Simulation summary

Calculations on the reaction CoCp(CO)2 → Co(C5H5)(CO)* + CO (CoCp(CO)2 = dicarbonyl(cyclopentadienyl)cobalt) at a full inhibitor layer of (dimethylamino)trimethylsilane (bound by SiMe3(NMe2) + H* → SiC3H9* + C2H7N; 2.8 per nm²), less one molecule per cell, on amorphous SiO2 surface bearing 4.1 OH groups per nm² (1.45 nm² supercell, gas pressure 10 Pa) with transition-state theory on optB88-vdW//r2SCAN+rVV10 (remark: not checked against measurements; no saddle was found; one patch of a glass that a learned potential made; the products lie above the transition state; the slab has a lower form; with estimated vibrations) yield a base-10 logarithm of the reactive sticking coefficient, 250 °C of -17.3.

Calculations on the reaction Ru(tmm)(CO)3 → Ru(tmm)(CO)2* + CO* (Ru(tmm)(CO)3 = tricarbonyl(trimethylenemethane)ruthenium) at a full inhibitor layer of aniline (bound by aniline → C6H6N* + H*; 3.6 per nm²) on bare CoSi2(111) slab with a Si-Co-Si top trilayer (1.10 nm² supercell, gas pressure 10 Pa) with transition-state theory on r2SCAN+rVV10 (remark: not checked against measurements; a structure isn't fully relaxed; an upper limit; from a constrained structure, not a true saddle; the true top may be higher; with estimated vibrations) yield an Arrhenius activation energy for reaction from the adsorbed state (250 °C) of 1.99 eV, a log10 of the attempt frequency for reaction from the adsorbed state in s⁻¹ at 250 °C of 10.7, a log k (base 10, k in s⁻¹) for the surface reaction from the adsorbed state at 250 °C of -8.5 and a base-10 logarithm of the reactive sticking coefficient, 250 °C of -21.0.